DFT results

Task: estimate the r2SCAN result for CdCaSi2O6 (P4/mmm) ((1,1) superlattice).
Answer: energy of formation -2.6 eV per atom

Task: estimate the r2SCAN result for Hf4IrNi2Zn (R-3m).
Answer: energy of formation -0.6 eV per atom

Task: estimate the r2SCAN result for ordered Ba1.5Sr1.5SnO (R-3m) ((2,2) superlattice).
Answer: calculated band gap 0.0 eV

Q: What does rVV10 give for ordered Ta0.5Nb0.5S2 (P-3m1) ((4,4) superlattice)?
A: The energy of formation is -1.2 eV per atom.

Task: estimate the TM result for GeAsSe (C2/m).
Answer: calculated band gap 0.5 eV

Q: What does LDA give for epsilon-SnCu3 (Pmmn)?
A: The density of states within about 0.4 eV of the Fermi level is 0.263 states/eV per atom.

Experiment gives CdS (P63mc) a C44 of 14.58 GPa (wurtzite, single crystal, 300 K, adiabatic), a Poisson's ratio of 0.38 (hexagonal, polycrystal, 293 K), a longitudinal speed of sound of 4.5 km/s (single crystal, 300 K, piezoelectrically active mode), a transverse speed of sound of 1.84 km/s (wurtzite) and a Debye temperature of 215 K (from elastic constants, low-temperature limit, T = 0).
Task: estimate the r2SCAN result for wurtzite cadmium(II) sulfide.
Answer: elastic constant C44 14.64 GPa, Poisson's ratio (Hill average) 0.374, longitudinal speed of sound in a polycrystal 4.205 km/s, transverse speed of sound in a polycrystal 1.888 km/s and elastic Debye temperature 215.5 K

Q: What does LDA give for ordered AgZn0.5Cd0.5In0.5Ga0.5 (Pm) ((1,1) superlattice)?
A: The density of states within about 0.4 eV of the Fermi level is 0.305 states/eV per atom.

Q: What does HSE12 give for ordered InAs0.5P0.5 (P4/mmm) ((1,1) superlattice)?
A: The density of states within about 0.4 eV of the Fermi level is 0.371 states/eV per atom.

Q: What does SCAN+rVV10 give for ordered Si0.5Ge0.5SSe (C2/m) ((2,2) superlattice) (remark: doubtful: it includes the strain energy of another functional's geometry)?
A: The energy of formation is -0.5 eV per atom.

Q: What does r2SCAN give for LaFe2Sn2 (I4/mmm)?
A: The volume is 22 Å³ per atom.

Q: What does SevenNet-0 (machine-learned potential) give for ordered Cs0.5Rb0.5HTe (P21/m) ((2,2) superlattice)?
A: The energy of formation is -0.5 eV per atom.

Task: estimate the rev-vdW-DF2 result for VNbSe4 (R3m) ((1,1) superlattice).
Answer: net moment 0.1 μB per atom

Q: What does HSE06 give for CaAuBi (P63mc)?
A: The calculated band gap is 0.0 eV.

Task: estimate the BLYP result for BeMgCa2Sb2H2 (P3m1) ((2,2) superlattice).
Answer: calculated band gap 0.9 eV

Q: What does PBEsol give for GaAuCuLaGe (Imm2) ((3,3) superlattice)?
A: The volume is 19 Å³ per atom.